Simulation summary

Crystal & System & Functional & Remark & Result \\
\hline
amorphous multicomponent oxide with In, Ga and Zn cations in a mole ratio of 1:4:1 & O atom (bonded to 3 Ga; 2.28 Å from the defect) at an O vacancy holding two H (charge +2; as one H on metal and a hydroxyl; the missing O was bonded to 1 In, 1 Ga and 1 Zn; nearest metals Ga at 2.1 Å, Zn at 2.2 Å, In at 2.7 Å, Ga at 2.8 Å and Zn at 3.1 Å) & r²SCAN & such values missed their lab check; a learned potential made the glass & ¹⁷O quadrupole coupling C_Q (eQV_zz/h) 5.81 MHz; η (EFG) 0.09 \\
amorphous In-Ga oxide (In:Ga = 1:1) & O atom (neighbours Ga at 1.89 Å (which has 4 O), Ga at 1.93 Å (4 O), Ga at 1.97 Å (5 O); 2.45 Å from the defect) at an O vacancy holding two H (charge 0; as two H on metals; the missing O was bonded to 3 Ga; nearest metals Ga at 1.6 Å, Ga at 2.1 Å, Ga at 2.4 Å, In at 3.3 Å and Ga at 3.4 Å) & LAK on r²SCAN geometries & such values missed their lab check; a learned potential made the glass; includes a lasting rearrangement of the glass & ¹⁷O quadrupole coupling C_Q (eQV_zz/h) 4.83 MHz; η (EFG) 0.55 \\
amorphous In-Ga-Zn oxide (In:Ga:Zn = 3:1:1) & O atom (bonded to 2 In, 1 Ga and 1 Zn; 3.30 Å from the defect) at an O vacancy holding two H (charge +2; as one H on metal and a hydroxyl; the missing O was bonded to 1 In and 2 Ga; nearest metals Ga at 1.9 Å, Ga at 2.2 Å, In at 2.8 Å, In at 3.4 Å and In at 3.5 Å) & HSE06 on r²SCAN geometries & such values missed their lab check; a learned potential made the glass & ¹⁷O quadrupole coupling C_Q (eQV_zz/h) -2.11 MHz \\
amorphous multicomponent oxide with In, Ga and Zn cations in a mole ratio of 3:2:1 & O atom (bonded to 3 In; 2.94 Å from the defect) at an O vacancy holding one H (charge +1; as H on metal; the missing O was bonded to 2 In, 1 Ga and 1 Zn; nearest metals Ga at 1.8 Å, Zn at 2.1 Å, In at 2.2 Å, In at 2.5 Å and In at 3.4 Å) & HSE06 on r²SCAN geometries & such values missed their lab check; a learned potential made the glass & ¹⁷O quadrupole coupling C_Q (eQV_zz/h) 4.95 MHz \\
a-Ga2O3 & O atom (bonded to 3 Ga; 2.86 Å from the defect) at an O vacancy (charge 0; the missing O was bonded to 3 Ga; nearest metals Ga at 1.4 Å, Ga at 1.5 Å, Ga at 2.8 Å, Ga at 3.2 Å and Ga at 3.3 Å) & LAK on r²SCAN geometries & such values missed their lab check; a learned potential made the glass & ¹⁷O quadrupole coupling C_Q (eQV_zz/h) 4.68 MHz \\
amorphous In-Ga-O with In:Ga = 3:1 & O atom (bonded to 4 In at 2.14 to 2.45 Å), defect-free, quenched sample 7 & HSE06 on r²SCAN geometries & such values missed their lab check; a learned potential made the glass & ¹⁷O quadrupole coupling C_Q (eQV_zz/h) -4.14 MHz \\
amorphous In-Ga-O with In:Ga = 1:2 & O atom (bonded to 1 In and 2 Ga at 1.84 to 2.30 Å), defect-free, quenched sample 6 & HSE06 on r²SCAN geometries & such values missed their lab check; a learned potential made the glass & ¹⁷O quadrupole coupling C_Q (eQV_zz/h) 4.81 MHz \\
amorphous In-Zn-O with In:Zn = 1:5 & O atom (bonded to 1 In and 3 Zn; 3.98 Å from the defect) at interstitial H (charge +1; as a hydroxyl; nearest metals Zn at 2.4 Å, Zn at 2.4 Å, Zn at 2.5 Å, Zn at 2.6 Å and Zn at 2.7 Å) & HSE06 on r²SCAN geometries & such values missed their lab check; a learned potential made the glass; includes a lasting rearrangement of the glass & ¹⁷O quadrupole coupling C_Q (eQV_zz/h) -3.10 MHz \\
amorphous In-Zn oxide (In:Zn = 2:1) & O atom (bonded to 4 In; 2.95 Å from the defect) at an O vacancy with one H 3.1 Å away (charge -1; as H on metal; the missing O was bonded to 3 In; the metals nearest to the vacant site are In at 1.5 Å, In at 2.1 Å, In at 2.4 Å, Zn at 2.4 Å and In at 3.6 Å) & HSE06 on r²SCAN geometries & such values missed their lab check; a learned potential made the glass; it may ionize in a larger cell; metals trap two of the electrons, and in HSE06 such forms are almost never as stable as charge +1; includes a lasting rearrangement of the glass & ¹⁷O quadrupole coupling C_Q (eQV_zz/h) -2.18 MHz \\
amorphous Ga-Zn-O with Ga:Zn = 2:1 & O atom (bonded to 2 Ga and 1 Zn; 2.53 Å from the defect) at an O vacancy holding one H (charge -1; as H on metal; the missing O was bonded to 2 Ga and 1 Zn; nearest metals Zn at 1.8 Å, Ga at 1.8 Å, Ga at 2.4 Å, Ga at 3.0 Å and Ga at 3.2 Å) & LAK on r²SCAN geometries & such values missed their lab check; a learned potential made the glass; it may ionize in a larger cell; metals trap two of the electrons & ¹⁷O quadrupole coupling C_Q (eQV_zz/h) 4.96 MHz \\
amorphous multicomponent oxide with In, Ga and Zn cations in a mole ratio of 2:1:2 & O atom (bonded to 3 In at 2.04 to 2.14 Å), defect-free, quenched sample 5 & HSE06 on r²SCAN geometries & such values missed their lab check; a learned potential made the glass & ¹⁷O quadrupole coupling C_Q (eQV_zz/h) 2.48 MHz \\
amorphous In-Zn-O with In:Zn = 1:3 & O atom (bonded to 2 In and 2 Zn; 3.70 Å from the defect) at an O vacancy (charge 0; the missing O was bonded to 2 In and 1 Zn; nearest metals In at 2.0 Å, In at 2.1 Å, Zn at 2.6 Å, Zn at 2.8 Å and Zn at 3.4 Å) & LAK on r²SCAN geometries & such values missed their lab check; a learned potential made the glass; it may ionize in a larger cell & ¹⁷O quadrupole coupling C_Q (eQV_zz/h) 1.44 MHz \\
amorphous multicomponent oxide with In, Ga and Zn cations in a mole ratio of 2:1:3 & O atom (bonded to 2 In, 1 Ga and 1 Zn at 1.85 to 2.35 Å), defect-free, quenched sample 4 & HSE06 on r²SCAN geometries & such values missed their lab check; a learned potential made the glass & ¹⁷O quadrupole coupling C_Q (eQV_zz/h) 3.15 MHz \\
amorphous In-Ga oxide (In:Ga = 2:1) & O atom (bonded to 2 In and 2 Ga at 1.88 to 2.21 Å), defect-free, quenched sample 3 & HSE06 on r²SCAN geometries & such values missed their lab check; a learned potential made the glass & ¹⁷O quadrupole coupling C_Q (eQV_zz/h) -2.53 MHz \\
amorphous multicomponent oxide with In, Ga and Zn cations in a mole ratio of 4:1:1 & O atom (bonded to 2 In and 1 Zn; 3.99 Å from the defect) at an O vacancy (charge +2; the missing O was bonded to 4 In; nearest metals In at 2.2 Å, In at 2.5 Å, In at 2.5 Å, In at 2.6 Å and In at 3.1 Å) & HSE06 on r²SCAN geometries & such values missed their lab check; a learned potential made the glass & ¹⁷O quadrupole coupling C_Q (eQV_zz/h) 6.04 MHz \\
amorphous In-Ga-Zn oxide (In:Ga:Zn = 2:1:1) & O atom (neighbours Ga at 1.90 Å (which has 4 O), In at 2.11 Å (5 O), In at 2.21 Å (6 O), Zn at 2.25 Å (5 O); 3.72 Å from the defect) at an O vacancy (charge 0; the missing O was bonded to 2 In, 1 Ga and 1 Zn; nearest metals Ga at 2.2 Å, Zn at 2.2 Å, In at 2.3 Å, In at 2.6 Å and In at 3.0 Å) & LAK on r²SCAN geometries & such values missed their lab check; a learned potential made the glass; includes a lasting rearrangement of the glass & ¹⁷O quadrupole coupling C_Q (eQV_zz/h) 2.83 MHz; η (EFG) 0.84 \\
amorphous multicomponent oxide with In, Ga and Zn cations in a mole ratio of 1:3:6 & O atom (bonded to 2 Ga and 2 Zn; 1.78 Å from the defect) at an O vacancy with one H 4.0 Å away (charge -1; as H on metal; the missing O was bonded to 2 Ga and 2 Zn; the metals nearest to the vacant site are Ga at 1.3 Å, Zn at 1.8 Å, Zn at 2.0 Å, Zn at 3.1 Å and Ga at 3.6 Å) & r²SCAN & such values missed their lab check; a learned potential made the glass; metals trap two of the electrons, and in HSE06 such forms are almost never as stable as charge +1; includes a lasting rearrangement of the glass & ¹⁷O quadrupole coupling C_Q (eQV_zz/h) 2.67 MHz; η (EFG) 0.56 \\
amorphous Ga-Zn-O with Ga:Zn = 1:1 & O atom (bonded to 1 Ga and 3 Zn at 1.80 to 2.22 Å), defect-free, quenched sample 5 & r²SCAN & such values missed their lab check; a learned potential made the glass & ¹⁷O quadrupole coupling C_Q (eQV_zz/h) -3.16 MHz; η (EFG) 0.39 \\
a-InGaZnO4 (low density, 4.75 g/cc) & O atom (bonded to 1 In and 3 Zn; 3.33 Å from the defect) at an O vacancy (charge +2; the missing O was bonded to 1 In and 3 Zn; nearest metals Zn at 2.0 Å, Zn at 2.5 Å, In at 2.5 Å, Zn at 2.9 Å and Zn at 3.2 Å) & HSE06 on r²SCAN geometries & such values missed their lab check; a learned potential made the glass & ¹⁷O quadrupole coupling C_Q (eQV_zz/h) -1.24 MHz \\
amorphous In-Ga oxide (In:Ga = 1:5) & O atom (bonded to 2 Ga; to 3 Ga without the defect; 1.44 Å from the defect) at interstitial H (charge +1; as a hydroxyl; nearest metals Ga at 2.3 Å, Ga at 2.6 Å, Ga at 2.8 Å, Ga at 2.8 Å and Ga at 2.8 Å) & HSE06 on r²SCAN geometries & such values missed their lab check; a learned potential made the glass; the sign means little, as η is near 1 & ¹⁷O quadrupole coupling C_Q (eQV_zz/h) 5.46 MHz \\
amorphous multicomponent oxide with In, Ga and Zn cations in a mole ratio of 5:1:3 & O atom (bonded to 1 In and 3 Zn at 1.92 to 2.32 Å), defect-free, quenched sample 5 & HSE06 on r²SCAN geometries & such values missed their lab check; a learned potential made the glass & ¹⁷O quadrupole coupling C_Q (eQV_zz/h) -0.62 MHz \\
amorphous multicomponent oxide with In, Ga and Zn cations in a mole ratio of 1:1:2 & O atom (bonded to 1 Ga and 2 Zn; 3.16 Å from the defect) at an O vacancy with one H 2.1 Å away (charge -1; as H on metal; the missing O was bonded to 1 Ga and 3 Zn; the metals nearest to the vacant site are Ga at 1.5 Å, Zn at 1.7 Å, Zn at 1.8 Å, Zn at 2.0 Å and Zn at 3.3 Å) & LAK on r²SCAN geometries & such values missed their lab check; a learned potential made the glass; it may ionize in a larger cell; metals trap two of the electrons, and in HSE06 such forms are almost never as stable as charge +1 & ¹⁷O quadrupole coupling C_Q (eQV_zz/h) 5.19 MHz \\
amorphous multicomponent oxide with In, Ga and Zn cations in a mole ratio of 1:2:1 & O atom (neighbours Ga at 1.87 Å (which has 4 O), Zn at 2.08 Å (4 O), In at 2.18 Å (6 O), In at 2.40 Å (6 O); 2.6 Å from the defect) at an O vacancy (charge +2; the missing O was bonded to 1 In and 2 Ga; nearest metals In at 2.4 Å, Ga at 2.4 Å, Zn at 2.7 Å, Zn at 2.8 Å and Zn at 3.0 Å) & LAK on r²SCAN geometries & such values missed their lab check; a learned potential made the glass & ¹⁷O quadrupole coupling C_Q (eQV_zz/h) -3.13 MHz; η (EFG) 0.78 \\
amorphous multicomponent oxide with In, Ga and Zn cations in a mole ratio of 5:1:6 & O atom (bonded to 1 Ga and 3 Zn; 3.71 Å from the defect) at an O vacancy (charge +2; the missing O was bonded to 2 In and 2 Zn; nearest metals Zn at 2.2 Å, In at 2.2 Å, Zn at 2.6 Å, In at 2.6 Å and Ga at 3.3 Å) & r²SCAN & such values missed their lab check; a learned potential made the glass & ¹⁷O quadrupole coupling C_Q (eQV_zz/h) -1.93 MHz; η (EFG) 0.61 \\